Formula & System & Theory & Remark & Ionization potential [eV] \\
\hline
HfS3 & sheet, on the lattice of TiS3 & DFT-r2SCAN & - & 5.58 \\
MoO3 & sheet, -1.2% biaxial strain in its plane & revTPSS & - & 8.46 \\
CoBrCl & isolated sheet, biaxial in-plane strain ε = +1% & PW91 & - & 6.20 \\
CrMoO6 & isolated sheet, biaxial in-plane strain ε = +1% & DFT-r2SCAN & doubtful & 9.16 \\
ZrS2 & isolated sheet & rSCAN & - & 6.85 \\
SnO & sheet & DFT (LDA) & - & 5.77 \\
ordered Hf0.5Ti0.5AsBr & isolated sheet, biaxial in-plane strain ε = +1% & LAK & doubtful & 5.47 \\
BiSb3S6 & isolated sheet & PBE+D3(BJ) & - & 5.85 \\
Sb2OS2 & isolated sheet & DFT-PBEsol & - & 5.32 \\
GeSe & isolated sheet & DFT-PBE & - & 4.54 \\
MoSTe & sheet & DFT-PBEsol & doubtful & 5.80 \\
SbVC2 & isolated sheet, biaxial in-plane strain ε = +1.2% & DFT-PBE & doubtful & 5.76 \\